{"compound": "Ba₂TaAs₃", "system": "(100) film, thickness ≈ 13 Å, indices referred to the ordered cell, Bi substituted for the outermost As", "method": "BLYP", "electron work function [eV]": 2.37}
{"compound": "Mn₄AuC₂As", "space_group": "P-6m2, no. 187", "system": "(11-20)-oriented surface, 5.9 Å slab", "method": "r²SCAN+rVV10", "electron work function [eV]": 4.49}
{"compound": "Ag₃CuIn", "space_group": "Pnma, no. 62", "system": "(100)-oriented surface, 13.9 Å slab", "method": "HSE12", "electron work function [eV]": 4.19}
{"compound": "Sc₃GeS₂", "system": "(001) film, roughly 11 Å in thickness, corresponding to a {110} face of the cubic parent", "method": "TM", "electron work function [eV]": 2.76}